Computed values

The (001) surface of Co3 Ir2 (Immm) (slab thickness = 19.4 Å) was studied in LDA, where its average DOS within approximately ±0.2 eV of the Fermi level equals 1.493 states/eV per atom, its spin polarisation in the vicinity of the Fermi level equals -21.08 % and its maximum local spin moment equals 1.564 Bohr magnetons.
Ge1 Sn1 (P63mc) was studied in PBEsol (remark: doubtful), where its average DOS within approximately ±0.2 eV of the Fermi level equals 0.043 states/eV per atom.
A (001) film of Al2 Cu1 Mg1 (ca. 14 Å thick) was studied in LDA, where its average DOS within approximately ±0.2 eV of the Fermi level equals 0.353 states/eV per atom.
Within r2SCAN, the (110) surface of Al2 Co1 Cu1 (P4/mmm) (slab thickness = 8.2 Å) is found to have an average DOS within approximately ±0.2 eV of the Fermi level of 0.348 states/eV per atom, a spin polarisation in the vicinity of the Fermi level of 5.80 % and a maximum local spin moment of 1.211 Bohr magnetons.
The (110) surface of Mo1 Si4 W1 (Cmme) (slab thickness = 3.9 Å) was studied in PBE, where its average DOS within approximately ±0.2 eV of the Fermi level equals 0.630 states/eV per atom.
The (100) surface of Pd1 Pt1 Si2 (Pmn21) (slab thickness = 5.3 Å) was studied in PBE, where its average DOS within approximately ±0.2 eV of the Fermi level equals 0.456 states/eV per atom.
Within PBEsol, the (11-20) surface of Co6 Cu1 (R-3m) (slab thickness = 6.1 Å) is found to have an average DOS within approximately ±0.2 eV of the Fermi level of 1.081 states/eV per atom, a spin polarisation in the vicinity of the Fermi level of -68.83 % and a maximum local spin moment of 1.853 Bohr magnetons.
Mo3 W1 (Immm) was studied in PBEsol, where its average DOS within approximately ±0.2 eV of the Fermi level equals 0.565 states/eV per atom and its Fermi velocity averaged over the Fermi surface equals 7.210 10⁵ m/s.
A sheet of Se4 Sn1 Zr1 (P2/m) (2 ML) was studied in rVV10, where its average DOS within approximately ±0.2 eV of the Fermi level equals 0.226 states/eV per atom.
Within LDA, the (010) surface of As2 Ti1 (Pnnm) (slab thickness = 3.3 Å) (remark: doubtful) is found to have an average DOS within approximately ±0.2 eV of the Fermi level of 0.561 states/eV per atom.
The (11-20) surface of MoP (P-6m2) (8.1 Å film) was studied in PBEsol, where its average DOS within approximately ±0.2 eV of the Fermi level equals 0.949 states/eV per atom.
The (110) surface of Co1 Ge1 (Pm-3m) (slab thickness = 10.4 Å) was studied in PBE, where its average DOS within approximately ±0.2 eV of the Fermi level equals 0.609 states/eV per atom, its spin polarisation in the vicinity of the Fermi level equals -6.34 % and its maximum local spin moment equals 0.767 Bohr magnetons.